First-principles data

formula & space group & case & observed & method & remark & result \\
\hline
Sc$_{6}$AlSn & P4/mmm, tetragonal & - & - & optB88-vdW & - & volume 22 Å³ per atom \\
Mg$_{2}$HfO$_{4}$ & C2/m, monoclinic & - & - & r²SCAN+D3(BJ) & - & mean electronic relative permittivity 3.202; long-wavelength refractive index (mean over directions) 1.789 \\
Cu2CdPbS2Se2 & C2 & on the lattice of Cu2CdGeS2Se2 & - & DFT (r2SCAN) & - & density of states within about 0.2 eV of the Fermi level 0.107 states/eV per atom \\
AuC$_{2}$N$_{3}$ & Cmcm, orthorhombic & - & - & HSE06+D3 & without LO-TO splitting & top optical phonon 2523 cm⁻¹ \\
B2 RhAl & Pm-3m & +2% uniaxial strain along [110] & - & PET-OMat-S (machine-learned potential) & - & energy relative to the unstrained cell 4.056 meV/atom; uniaxial stress, positive in tension 4.842 GPa \\
MoFe$_{2}$ScN & P4/mmm, tetragonal & - & - & DFT-LDA & not the ground state & density of states within about 0.2 eV of the Fermi level 0.958 states/eV per atom; spin polarisation near the Fermi level -60.88 %; largest spin moment on one atom 1.821 μB \\
Ca$_{6}$Se$_{3}$TeS$_{2}$ & C2/m, monoclinic & - & - & hybrid DFT (HSE06) & - & lowest optical phonon at the zone centre (negative if imaginary) 72.30 cm⁻¹ \\
ordered Ti$_{0.5}$Hf$_{0.5}$WN$_{2}$ & Pmm2, orthorhombic & - & - & hybrid DFT (HSE06) & doubtful: it includes the strain energy of another functional's geometry & energy of formation -0.9 eV per atom \\
Cd5ZnSeS3Te2 & Cm & - & - & DFT (PBEsol) & - & longitudinal speed of sound in a polycrystal 3.748 km/s; transverse speed of sound in a polycrystal 1.771 km/s; elastic Debye temperature 197.3 K \\
Hf2CSn & R3m & - & - & DFT (PBEsol) & - & resistivity times mean free path, ρλ (in the basal plane) 11.50 10⁻¹⁶ Ω m²; resistivity times mean free path, ρλ (along c) 24.80 10⁻¹⁶ Ω m² \\
MoNi$_{6}$Zn & P4/mmm, tetragonal & using the MoPd$_{6}$Zn cell parameters & - & hybrid DFT (HSE06) & without LO-TO splitting & top optical phonon 196 cm⁻¹ \\
Ta$_{3}$Nb$_{3}$CN$_{2}$ & P3m1, trigonal & - & - & HSE12+SOC & - & calculated band gap 0.0 eV \\
Ga$_{2}$O$_{3}$ & R3m, rhombohedral & - & Ga2O3 (corundum, R-3c): density = 6.44 g/cm³ (calculated from unit cell) & DFT (r2SCAN) & - & lattice constant a 3.151 Å; lattice constant c 17.91 Å; density 6.063 g/cm³; mean distance to the nearest neighbour 1.946 Å; shortest distance from O to its first shell of neighbours 1.820 Å; longest distance from O to its first shell of neighbours 2.070 Å \\
PbHg$_{2}$ZnS$_{4}$ & Pmm2, orthorhombic & - & - & DFT (PBEsol) & doubtful & hole mass (harmonic mean over directions) 1.078 m_e \\
Ti$_{2}$NbZn & I4/mmm, tetragonal & - & - & DFT (r2SCAN) & - & volume 16 Å³ per atom \\
GaAlB$_{3}$N$_{5}$ & R3m, rhombohedral & under an applied pressure of 5 GPa & - & BEEF-vdW & - & volume 8 Å³ per atom \\
ordered EuS$_{0.25}$Se$_{0.5}$Te$_{0.25}$ & Cmmm, orthorhombic & - & - & DFT (r2SCAN) & without LO-TO splitting & top optical phonon 203 cm⁻¹ \\
ordered Mg$_{0.25}$Cd$_{0.5}$Zn$_{0.25}$O & Pm, monoclinic & - & - & DFT-LDA & - & volume 14 Å³ per atom \\
Cs$_{5}$AgI$_{4}$ & I4/mmm, tetragonal & - & - & DFT (PBEsol) & - & lowest optical phonon at the zone centre (negative if imaginary) 11.37 cm⁻¹; long-wavelength refractive index (mean over directions) 1.796 \\
ordered Hf$_{0.5}$Ti$_{0.5}$NbSe$_{4}$ & C2/m, monoclinic & - & - & rVV10 & - & density of states within about 0.4 eV of the Fermi level 0.535 states/eV per atom; shear modulus (Hill average) 25.63 GPa; Young's modulus (Hill average) 63.56 GPa; highest zone-centre vibration of the computed cell 271.2 cm⁻¹; energy of mixing from HfNbSe4 and TiNbSe4 in the P2/m structure 3.787 meV/atom; Poisson's ratio (Hill average) 0.240 \\
SrCo$_{2}$Ge$_{2}$ & I4/mmm, tetragonal & - & - & WC & - & calculated band gap 0.0 eV \\
Rh$_{2}$Sn$_{3}$Pb & Fmm2, orthorhombic & under an applied pressure of 6 GPa & - & DFT (PBEsol) & - & density of states within about 0.2 eV of the Fermi level 0.383 states/eV per atom \\
MoGeSi & F222, orthorhombic & using the TiGeSi cell parameters & - & DFT (PBEsol) & - & calculated band gap 0.0 eV \\
Cd$_{2}$AsCl & I-42d, tetragonal & - & - & DFT (PBEsol) & doubtful & mean electronic relative permittivity 7.801; long-wavelength refractive index (mean over directions) 2.793 \\
YAlF6 & Fm-3m & - & - & r²SCAN+rVV10 & - & volume 16 Å³ per atom \\
rock-salt ZnO & - & -0.5% uniaxial strain parallel to [111] & unstrained ZnO (wurtzite, P63mc): band gap = 3.2 eV & hybrid DFT (HSE06) & - & calculated smallest direct gap 3.948 eV \\
ZnBiI & Cmcm, orthorhombic & - & - & PET-OMat-S+D3(BJ) (machine-learned potential) & - & shear modulus (Hill average) 13.82 GPa; Young's modulus (Hill average) 34.11 GPa; Poisson's ratio (Hill average) 0.234 \\
In$_{2}$ZrF$_{6}$ & P-3m1, trigonal & - & - & optB88-vdW & - & bulk modulus 31 GPa \\
Bi$_{2}$STeI$_{2}$ & P3m1, trigonal & - & - & rVV10 & - & energy of formation -0.6 eV per atom \\
YSc$_{3}$P$_{4}$ & Pm-3m, cubic & - & - & vdW-DF3-opt1 & - & energy of formation -1.6 eV per atom \\
GaAl$_{5}$N$_{5}$P & P3m1, trigonal & (0001) biaxial strain, ε$_{∥}$ = +3%, ε$_{⊥}$ = 0 & - & MACE-MPA-0 (machine-learned potential) & - & energy relative to the unstrained cell 23.63 meV/atom; mean in-plane stress, positive in tension 10.19 GPa \\
LaAuGa$_{2}$ & R-3m, rhombohedral & biaxial ε$_{∥}$ = -3%, (0001) plane & - & PET-MAD-S 1.6 (machine-learned potential) & - & volume 21 Å³ per atom \\